compound; symmetry; experimental value; method; formation energy [eV/atom]
RuPtBe₂; Fm-3m; -; GGA-PBEsol; -0.51
Na₄BaP₂; R-3m; -; r2SCAN+rVV10; -0.67
rhodium dihydride (RhH₂); Fm-3m; -; r2SCAN+rVV10; -0.01
LaPaN₂Se; P2/m; -; r2SCAN+rVV10; -2.09
Tl₂HgS₂; Pbca; -; r2SCAN meta-GGA; -0.35
K2NaInF6; Fm-3m; -; HSE06 hybrid DFT; -2.84
Rb₃LuF₆; C2/c; -; r2SCAN meta-GGA; -3.54
Rb₂Sr₂W₃O₁₂; C2; -; r2SCAN meta-GGA; -2.65
LuReB₄; Cmmm; -; r2SCAN meta-GGA; -0.63
CoTe2; P-3m1; CoTe2 (Pnnm): formation enthalpy = -19.5 kcal/mol (measured at 603-723 K, corrected to 298 K with estimated heat capacity change, emf cell); r2SCAN meta-GGA; -0.15
Ti₂O₃(C₂O₄); P-1; -; r2SCAN+D4; -2.31
CdMo3S4; P1; -; r2SCAN meta-GGA; -0.76